Calculated properties

Within r2SCAN+rVV10, the clean (100) surface of cubic TaN after uptake of 15.6 Cl atoms/nm² (periodic surface cell, 0.77 nm² in area) (remark: a rebuilt layer, which a real surface needn't reach; from a provisional projection; r2SCAN+rVV10's magnetism here may be an artefact; the slab may be too thin; the starting surface has a lower form) is found to have a mean Cl-Ta ICOHP (added Cl bonded to 2 Ta, with at least one of those over 0.6 Å above it) of -3.57 eV and a mean Cl-Ta bond order ICOBI (added Cl bonded to 2 Ta, with at least one of those over 0.6 Å above it) of 0.47.